Calculated properties

reaction Mo(PhEt)2* → Mo(cyclo[C(CHCH3)CHCHCHCHCH])(PhEt)* + H* on Mo(110) precovered with 0.6 PhEt per nm², 1.75 nm² cell, PhEt: ethylbenzene
functional: harmonic transition-state theory on RPBE//rev-vdW-DF2
remark: any barrier to entering the layer is left out; may be too fast, as any rise to the separated fragments isn't counted
log10 of the reaction probability per collision from the gas (300 °C, if the layer doesn't block it): -11.6